Simulation summary

[BEEF-vdW on rescaled rev-vdW-DF2 geometries] outward diffusion of H at the Al/Rh-terminated RhAl(110) surface, 1.3 H atoms/nm², from its most stable site up to 2.15 Å deep to that on the surface (remark: not checked against measurements): energy barrier for the entire pathway, neglecting zero-point vibrational energy = 0.00 eV
[transition-state theory on r2SCAN+rVV10] vitreous Si4O5N2, reaction Si-O + NH3 → Si-NH2 + H-O of one molecule with one Si-O bond, breaking one 1.67 Å bond picked so that both TS and product lie low in energy, where the target Si bonds to 3 O and 1 N and the outgoing O has 2 bonds to Si meeting at 91° (remark: not checked against measurements; a learned potential made the glass; other bonds change too; the highest of 2 saddles; the molecule is no longer intact at the start; no tunnelling or back reaction): pre-exponential factor including the ZPE term at 25 °C (log10 of the value in s⁻¹) = 15.2, intrinsic rate constant at 400 °C with the molecule in place at the bond (log10 of the value in s⁻¹) = 7.0, pre-exponential factor including the ZPE term at 400 °C (log10 of the value in s⁻¹) = 14.0, intrinsic rate constant at 900 °C with the molecule in place at the bond (log10 of the value in s⁻¹) = 9.6, pre-exponential factor including the ZPE term at 900 °C (log10 of the value in s⁻¹) = 13.7
[transition-state theory on rev-vdW-DF2//r2SCAN+rVV10] Si(100)-2×1 fully covered by H–Si–Si–OH dimers with the same orientation along the row, bis(ethylcyclopentadienyl)ruthenium adsorbed on a full inhibitor layer of (dimethylamino)trimethylsilane (bound by SiMe3(NMe2) + H* → SiC3H9* + C2H7N; 3.4 per nm²), less one molecule per cell,, in-plane cell area 1.18 nm² (remark: not checked against measurements; with estimated vibrations): activation energy of non-dissociative desorption at 250 °C (Arrhenius) = 0.77 eV, common logarithm of k_des in s⁻¹ for the molecularly adsorbed species leaving intact at 150 °C = 9.1, common logarithm of k_des in s⁻¹ for the molecularly adsorbed species leaving intact at 250 °C = 10.9, common logarithm of k_des in s⁻¹ for the molecularly adsorbed species leaving intact at 350 °C = 12.0
[HSE06 + Boltzmann transport with a constant mean free path] CaAgBi (space group P63/mmc), r2SCAN structure (remark: not checked against measurements; without dispersion, so weakly bound layers or chains may lie too far apart; its Fermi surface is small, so slight doping could change this greatly): three-axis average of the transverse orbital MR at a field-mean free path product of 100 T nm = 11 %, three-axis average of the transverse orbital MR at a field-mean free path product of 1000 T nm = 450 %, orbital Δρ/ρ (B ∥ I, three-axis average, Bℓ = 100 T nm) = 1.1 %, orbital Δρ/ρ (B ∥ I, three-axis average, Bℓ = 1000 T nm) = 10 %
[PBEsol] β-Si3N4(0001) with 6.0 NH2 and 6.0 NH per nm², band of the scissor of NH2 bonded to Si (2 modes per cell) at the reacting site after the step N-H* + HfCp(NMe2)3 → N-Hf(C5H5)(NMe2)2* + HNMe2, 1.5 nm² cell (remark: not checked against measurements; the product may have lower forms): integrated IR absorption intensity per cell, polarised along the surface normal = 12 km/mol
[HSE06 (relaxed in HSE06)] interstitial Cl in amorphous In-Ga-Zn oxide (In:Ga:Zn = 3:2:1), Fermi level at the conduction band minimum, against ½Cl2 (remark: a learned potential made the glass; not checked against measurements): σ(E_f) over sites, q = -1 = 0.45 eV
[CCSD(T)//ωB97X-D3(BJ)] gaseous GeClI3, name: chlorotriiodogermane: vertical ionization potential = 9.58 eV
[PBE0-D3(BJ)//ωB97X-D3(BJ)] gas-phase dissociative electron attachment e⁻ + AlCpH2 → AlH2⁻ + Cp (remark: not checked against measurements): thermochemical threshold at 0 K = 2.34 eV
[optB88-vdW//rev-vdW-DF2] acac* → CH3C(O)CHC(CH2)O* + H* on the Rh(211) surface, acac: acetylacetonate (remark: the same calculation in rev-vdW-DF2 missed its lab check): forward barrier Ea,fwd, referenced to the adsorbed reactant = 0.68 eV
[PBEsol ΔSCF on r2SCAN+rVV10 geometries] clean RuAl(110), surface Al atom (bonded to 6 Ru and 3 Al, and to O of the adsorbate; 0.1 Å above the adsorbate-free surface's top heavy atom) beside reacted MoOCl4 (split into Cl3MoO (on Al and Ru) and Cl (on Al and Ru)), surface coverage 1.00 nm⁻² (remark: its lab check passed, but had no case like this; its calibration, in a metal, may not carry over; other products may be lower): Al 2p3/2 core-level binding energy relative to EF (calibrated against one experimental peak) = 72.21 eV
[r2SCAN+rVV10] paired Si_Al and C_N substituents at the 180° DW on (11-20) in wz-AlN, armchair inversion domain boundary, charge state 0, defect pair at (0.333, 0.667, 0) and (-0.333, 0.333, 0) in the nonpolar parent cell, wall area 107 Å² per pair: minimum bond length at Si in the minimum-energy configuration at the domain wall = 1.77 Å, Si Bader charge at the energetically favored wall site = 3.09 e, minimum bond length at C in the minimum-energy configuration at the domain wall = 1.77 Å, C Bader charge at the energetically favored wall site = -3.05 e, shortest Si bond length in the preferred domain = 1.78 Å, Bader charge on Si in the energetically favored domain = 3.08 e
[one-shot HSE06 on r2SCAN+rVV10 orbitals and geometries] freestanding (110)-oriented monoclinic Hf0.5Zr0.5O2 (P21/c) thin film with a thickness of 3 cation layers, interleaved Hf and Zr atomic planes, adsorbate-free (remark: not checked against measurements; it may have no barrier to the lower form; only metastable; the k-mesh can miss a band edge): EA (bulk band edge, higher-vacuum-level surface) = 1.21 eV, electron affinity E_vac − EC (bulk EC, lower of the two faces' vacuum levels) = 1.17 eV
[r2SCAN] Gd–Sc co-doped polar o-phase Hf0.5Zr0.5O2 (Pca2_1) with Gd on 3.12% and Sc on 3.12% of cation sites, compensated by vacancies on 1.56% of O sites, zero external stress, single Hf15Zr15GdScO63 SQS cell, concerted ferroelectric switching by O migration across the cation layers via Pbcm (remark: the same calculation in r2SCAN+rVV10 missed its lab check; real films switch at far lower fields): homogeneous-switching coercive field from the path's steepest slope, forward = 17.1 MV/cm, intrinsic switching field from the maximum slope of the energy path, backward = 17.6 MV/cm
[r2SCAN] Y,Nb-codoped polar orthorhombic HfO2 (Pca2₁) with 3.12% Y and 3.12% Nb on the cation sites, zero stress, single Hf30YNbO64 SQS, lowest-energy unconstrained switching path found, 32 f.u. reversed (remark: not checked against measurements): ferroelectric switching barrier = 62.1 meV per formula unit
[HSE06 on r2SCAN geometries] amorphous-phase InGaZnO4, O atom (bonded to 2 In and 1 Ga; 3.13 Å from the defect) at interstitial H (charge -1; as a hydroxyl; nearest metals Ga at 2.4 Å, Ga at 2.6 Å, Zn at 2.9 Å, In at 2.9 Å and Zn at 3.0 Å) (remark: such values missed their lab check; a learned potential made the glass; it may ionize in a larger cell; metals trap two of the electrons, and in HSE06 such forms are almost never as stable as charge +1; includes a lasting rearrangement of the glass): C_Q(¹⁷O) = 4.96 MHz
[ωB97M-V//PBE0-D3(BJ)] gas-phase reaction GeCl3(OEt) → GeHCl3 + MeCHO (remark: not checked against measurements): ΔH_rxn at 298 K = 98.3 kJ mol⁻¹, ΔG (298 K, 1 bar) = 48 kJ mol⁻¹, ΔG (500 K, 1 bar) = 12 kJ mol⁻¹, ΔG (700 K, 1 bar) = -24 kJ mol⁻¹
[r2SCAN-D4//PBE0-D3(BJ)] gas-phase reaction SiHBr3 → SiBr3 + H: bond dissociation energy at 298 K (as an enthalpy) = 347.3 kJ mol⁻¹
[r2SCAN molecular dynamics] W(110) without adsorbates, one impact of a neutral 25 eV Ar atom, normal incidence, aimed 0.1 Å from the topmost W atom, impact parameters 0.10 Å to top-layer W and 1.48 Å to W lying 2.1 Å below the top, slab temperature 0 K, depth measured from the topmost host atom (negative above it) (remark: one trajectory, not a mean): projectile depth at 39.4 fs = -1.90 Å, projectile depth at 48 fs = -2.55 Å, projectile depth at 56.4 fs = -3.19 Å, projectile depth at 64.7 fs = -3.83 Å
[transition-state theory on rev-vdW-DF2//r2SCAN+rVV10] clean (110) facet of Mo, MoOF4 adsorbed on a full inhibitor layer of acetylacetone (enol) (bound by Hacac → C5H7O2* + ½ H2; 3.3 per nm²), in-plane cell area 1.54 nm² (remark: not checked against measurements; each molecule is taken to wait as the bound ion; the adsorbed precursor is ionized, so this holds only at about one per cell; with estimated vibrations): activation energy of non-dissociative desorption at 400 °C (Arrhenius) = 0.95 eV, common logarithm of k_des in s⁻¹ for the molecularly adsorbed species leaving intact at 250 °C = 6.7, common logarithm of k_des in s⁻¹ for the molecularly adsorbed species leaving intact at 400 °C = 8.8, common logarithm of k_des in s⁻¹ for the molecularly adsorbed species leaving intact at 550 °C = 10.1
[r2SCAN+rVV10] a-Al2O3 (7.2 OH/nm²), reaction MoCl5 → MoCl4* + Cl* at a full inhibitor layer of CF3C2H4SH (bound by CF3C2H4SH + OH* → C3H4SF3* + H2O; 2.7 per nm²), in-plane cell area 1.11 nm² (remark: not checked against measurements; a product has no bond to the surface, and might desorb; a surface atom is drawn up, over an unknown barrier; one patch of a glass that a learned potential made; other bonds change too; the slab has a lower form): reaction energy before product desorption, relative to the separated reactants = -1.72 eV
[harmonic transition-state theory on optB88-vdW//rev-vdW-DF2] TaCl5(a) + Si(a) → TaCl4(a) + SiCl(a) on TaSi2(10-12) (Si-terminated) (remark: the same calculation in rev-vdW-DF2 missed its lab check on barriers; the barrier may be far too high, as the path may not begin at the reactant's lowest pose): 200 °C forward rate constant per site at unit coverages, log10(k/s⁻¹) = 3.0, 300 °C forward rate constant per site at unit coverages, log10(k/s⁻¹) = 4.8, 400 °C forward rate constant per site at unit coverages, log10(k/s⁻¹) = 6.1, log10(k_rev/s⁻¹) at 300 °C, per site at unit coverages = 1.8
[r2SCAN] amorphous multicomponent oxide with In, Ga and Zn cations in a mole ratio of 5:1:6, O atom (neighbours Ga at 1.96 Å (which has 4 O), Zn at 2.00 Å (4 O), In at 2.23 Å (6 O); H at 1.94 Å; 1.94 Å from the defect) with the most spin in its sphere at interstitial H (charge 0; as H on metal; nearest metals Ga at 1.8 Å, Zn at 2.6 Å, Zn at 2.7 Å, Ga at 2.7 Å and In at 3.1 Å) (remark: a learned potential made the glass; this form is never the stable one in HSE06): atomic s spin population ρs in the PAW sphere = 0.011 electrons, atomic p spin population (PAW sphere) = 0.292 electrons
[r2SCAN+rVV10] a free-standing (0001) film of 4 cation layers cut from wurtzite (P63mc) GaN, 2×2 cell, with 3 × (OH⁻ added on the positive face and H⁺ added on the negative face) per 35 Å² cell (remark: not checked against measurements): average metal–nitrogen bond distance for N bonded to 3 cations at the negatively poled surface = 1.88 Å, average Bader charge of 3-fold cation-coordinated nitrogen at the negatively polarized surface = -1.60 e, average M–NH distance for NH bridging 3 metal centers on the P− side = 1.96 Å, average net Bader charge of 3-fold cation-coordinated NH at the negative polar surface = -1.10 e
[PBEsol] polar orthorhombic (Pca21) Hf0.5Zr0.5O2 with Ti on 6.25% of the cation sites, (111) film at -2% biaxial strain, one quasi-random Hf15Zr15Ti2O64 cell, single domain, axis 1 the long one and 3 along the polarization as counted from fluorite (remark: not checked against measurements): piezoelectric coefficient e33 = -1.86 C m⁻², piezoelectric coefficient e31 = -1.41 C m⁻², piezoelectric coefficient e32 = -1.82 C m⁻², piezoelectric coefficient e15 = -0.24 C m⁻², piezoelectric coefficient e24 = 0.83 C m⁻²
[TASK on r2SCAN geometries] Ga-doped 4H-SiC (P6₃mc, 3.0×10²¹ cm⁻³, 6.25% of C sites substituted), charge-neutral periodic doping, hexagonal site bonded to 4 silicon atoms, cell fixed to the undoped r2SCAN lattice, dopant site symmetry 3m, no spin-orbit interaction (remark: not checked against measurements; another form is close in energy, and other methods may prefer it): band velocity relative to the undoped band's (corrected for the array's band folding, valence band, at the level that one hole per dopant would reach) = 0.76, unfolded valence-band spectral weight retained at the filling level for one hole per dopant atom = 63 %, share of the band on Ga (valence band, at the level that one hole per dopant would reach) = 0.5 %, share of the band on the replaced atom before doping (valence band, at the level that one hole per dopant would reach) = 4.6 %
[DD-r2SCAN] alpha-quartz silica, substitutional Ir impurity at the Si site (Ir(Si)), M_tot = 1 μ_B at q = -2, M_tot = 2 μ_B at q = -3, metastable state at q = -2 (remark: a lower electronic state was found; the spin is unsure; an unsure charge correction; such values missed their lab check): emission FWHM at 0 K for hole capture in charge state -3 = 0.60 eV
[LAK] PdAsS (space group P213), r2SCAN structure: ballistic conductance per unit area across the (001) plane = 0.290 ×10¹⁵ S/m², ballistic conductance per unit area across the (110) plane = 0.303 ×10¹⁵ S/m², ballistic conductance per unit area across the (111) plane = 0.315 ×10¹⁵ S/m²
[ωB97X-D3(BJ)] gas-phase MoO2Br2 + Al(CH3)3 ligand-exchange product complex before dissociation into MoO2(CH3)Br and Al(CH3)2Br, 2S+1 = 1: Al–Br distance (bond formed in the reaction) = 2.43 Å, Al-Br Mayer bond order (bond formed by the reaction) = 0.58
[binary-encounter-Bethe (BEB) theory on Hartree-Fock orbitals with an ωB97M-V threshold] gaseous In(allyl)Me2, name: (allyl)dimethylindium (remark: not checked against measurements): total ionisation cross section σ_ion for 10 eV electrons = 0.491 Å², total ionisation cross section σ_ion for 12 eV electrons = 1.32 Å², total ionisation cross section σ_ion for 15 eV electrons = 2.91 Å², total ionisation cross section σ_ion for 20 eV electrons = 6.78 Å², total ionisation cross section σ_ion for 30 eV electrons = 12.2 Å², total ionisation cross section σ_ion for 50 eV electrons = 16.8 Å²
[PBE0-D3(BJ)//ωB97X-D3(BJ)] VBr3⁻ formation by electron attachment to gas-phase VBr4 with loss of a neutral bromine atom (remark: not checked against measurements): thermochemical threshold at 0 K = -0.66 eV
[r2SCAN molecular dynamics] Pt(111) without adsorbates, one impact of a neutral 6.8 eV Xe atom, angle to normal: 30°, impact parameters: 1.38 Å and 1.12 Å (two top-layer Pt atoms), slab temperature: 0 K, depth origin: topmost host atom, positive downward (remark: one trajectory, not a mean): projectile kinetic energy at 1.3 fs = 6.87 eV, projectile kinetic energy at 24 fs = 6.91 eV, projectile kinetic energy at 44.4 fs = 6.87 eV, projectile kinetic energy at 65 fs = 6.41 eV, projectile kinetic energy at 87.8 fs = 3.63 eV, projectile kinetic energy at 93.5 fs = 2.87 eV
[PBE0-D3(BJ)/SMD//B3LYP-D4] aqueous reaction H4O6Si4 (SMILES O1[SiH]2O[SiH]3O[SiH]1O[SiH](O2)O3) + H3PO4 → H7O10PSi4 (SMILES O=P(O)(O)O[SiH]1O[SiH]2O[SiH](O)O[SiH](O2)O1), non-ionized species at 1 mol·L⁻¹ in pure water, solvent not modeled explicitly (remark: checked against only a few measurements): ΔrG(25 °C) = -58.3 kJ mol⁻¹